Compound, Space group, System, Functional, Full width at half height of the defect luminescence band at 300 K [eV], Huang-Rhys factor of the defect
CaZnOS, "P6₃mc, no. 186", substitutional Sn impurity at the Ca site, "the study of a defect (r²SCAN, along one configuration coordinate)", 0.52, 13.7
GaAl3P4, P-43m, Li on Ga's site, "the study of a defect (r²SCAN, along one configuration coordinate)", 0.33, 7.9
Cu₂ZnGeTeS₃, "Cm, no. 8", substitutional Rh impurity at the Cu site, "the study of a defect (r²SCAN, along one configuration coordinate)", 0.20, 4.4
Mg2SnGeP4, I-4, Co on Ge's site, "the study of a defect (r²SCAN, along one configuration coordinate)", 0.24, 5.9